DFT results

BeCu2Br4 in I-42m, point defect Se_Br, 1 in 20; r2SCAN+rVV10; net spin moment of the cell 1 μB; largest spin moment on one atom 0.199 μB
CuAu-ordered CuInS2 in P-4m2, point defect Ru_In, 1 in 8; r²SCAN; net spin moment of the cell 1 μB; largest spin moment on one atom 0.648 μB
antiferrodistortive SrTiO3, point defect Si_O (4-fold site), 1 in 24; r²SCAN; net spin moment of the cell 2 μB; largest spin moment on one atom 0.645 μB
K2RuF2Cl4 in C2/m, point defect H_i^0, 36-atom cell; r²SCAN; net spin moment of the cell 9 μB; largest spin moment on one atom 1.340 μB